Calculated properties

Formula	Space group	System	Method	Remark	Result
the bcc Mo(110) / CsCl-type NiAl(110) junction	-	listed from the bottom up, matched at 15:9 surface cells, strained by up to 1.3%, each crystal's close-packed rows turned from the last one's by 23°	DFT (r2SCAN)	an idealized interface	net Bader charge of the lower Mo normalized to interface area -0.7 e/nm²; net areal Bader charge of the upper NiAl layer 0.7 e/nm²
intergranular diffusion of Sb along the Σ5 (310)[001] symmetrical tilt boundary in fcc Cu	-	-	DFT (PBEsol)	the same calculation in r2SCAN missed its lab check	sum of migration energy along [001] and any defect formation energy 1.41 eV; sum of migration energy along [1-30] and any defect formation energy 1.50 eV
α-cristobalite SiO2(101) with 4.9 Q³ silanols/nm²	-	surface O atom (bonded to Si, and to Hf of the adsorbate; 0.4 Å below the adsorbate-free surface's top heavy atom) beside the adsorbed product of the step O-Hf(NEtMe)3* + H → O-Hf(NEtMe)2(NMeCHMe)* + H2 (earlier: Hf(NEtMe)4 binds at O-H and loses NEtMe as HNEtMe), coverage 0.61 per nm²	r²SCAN ΔSCF on r²SCAN+rVV10 geometries	its lab check passed, but had no case like this; the product may have lower forms	binding energy Eb of the oxygen 1s level with respect to the vacuum level of the surface without adsorbates (calibrated to one measured line) 536.30 eV; O 1s CLS relative to the substrate component -1.68 eV; initial-state contribution to the O 1s core-level shift relative to the substrate peak -0.94 eV; final-state term of ΔEB(O 1s) relative to the substrate peak -0.74 eV
the reaction CH3Cl* → CH3* + Cl* on Sc/Si-terminated ScSi(010) (axes c < a < b)	-	-	rev-vdW-DF2	this method missed its lab check; the program warned about an electronic state	Ea from the adsorbed reactant 0.10 eV
bare Pt(111)	-	inhibitor layer of (dimethylamino)trimethylsilane (bound by SiMe3(NMe2) → SiC5H14N* + ½ H2), 1.67 nm² cell, 0.6 molecules per nm²	r²SCAN+rVV10	-	van der Waals surface coverage 0.26; maximum gap diameter, d_max 8.7 Å; ⟨z_top⟩ of the adsorbed molecules relative to the surface 5.5 Å
Sc-doped polar orthorhombic HfO2 (Pca2₁) with Sc on 6.25% of cation sites and charge-compensating vacancies on 1.56% of O sites	-	stress-free, one quasi-random Hf30Sc2O63 cell	DFT (r2SCAN)	not checked against measurements	mean electronic dielectric constant 4.67
HfZrO4	Cmmm	Ti at the Zr position (Ti_Zr)	hybrid DFT (HSE06)	this method missed its lab check on levels	luminescence band width at 300 K for capture of a hole by the defect with charge -1 0.75 eV
O vacancy at the 180° domain boundary on the (010) plane in polar Pca2₁ Hf0.5Zr0.5O2	-	with the tetragonal pattern reversed and the polar layers in register, which is locally Pbca, cations ordered in planes that alternate along c, at +1% biaxial strain across the polar axis, charge +2, defect at (0.25, 0.25, 0.25) of the non-polar parent's cell, 4-fold O site, one defect per 53 Å² of wall, wall moving with oxygen crossing the cation plane	PBEsol on r²SCAN+rVV10 geometries	not checked against measurements; uncorrected for its images' field, which can attract the wall	ΔE‡ of the domain-wall step through the defect, easier direction 1.141 eV; domain-wall step barrier through the defect, harder direction 1.174 eV; overall barrier to wall passage through the defect, lower-barrier direction 1.150 eV; ΔE_barrier for the DW to pass the defect, overall, harder direction 1.224 eV
Ir	Fm-3m	substitutional Ga (Ga_Ir)	DFT (r2SCAN)	-	relaxation volume in a 216-site supercell -0.1 Å³; distance from the point-defect atom to the closest iridium atom 2.72 Å; Bader net charge of the gallium atom forming the defect 0.94 e
N on Te's site in free-standing monolayer 2H-WTe2	-	-	hybrid DFT (HSE06)	a lower bound, as the guest's own compounds aren't counted; not checked against measurements	E_f (q = 0, W-rich, μ_N from N2 gas) 0.70 eV; E_f (q = 0, Te-rich, μ_N from N2 gas) 0.89 eV
Si(100)-(2×1):H with one H on each dimer atom	-	etch step (*Ge)(*Si)(*SiH)SiF + HF(g) → (*Ge)(*Si)SiF2 + *SiH2 (HF breaking the Si-Si dimer bond; Ge in place of one of the site's Si neighbours), 1.18 nm² cell	transition-state theory on rev-vdW-DF2//r²SCAN+rVV10	r2SCAN+rVV10 missed its lab check on barriers	log10 r (r in s⁻¹ per free site) from the gas phase at 1 Torr, 25 °C -14.3; log10 r (r in s⁻¹ per free site) from the gas phase at 1 Torr, 250 °C -6.8; log10 r (r in s⁻¹ per free site) from the gas phase at 1 Torr, 600 °C -2.7; log10 k (k in s⁻¹) at 25 °C, starting from the adsorbed state -9.8; log10 k (k in s⁻¹) at 250 °C, starting from the adsorbed state -0.3; log10 k (k in s⁻¹) at 600 °C, starting from the adsorbed state 4.8
wurtzite AlN with In on 8.33% of the cation sites, with the dopants confined to every second basal plane	-	stress-free, Al44In4N48 cell, lowest unconstrained path found for polarization reversal in 48 formula units	HSE06 on r²SCAN+rVV10 geometries	-	computed E_gap (at the transition state) 4.4 eV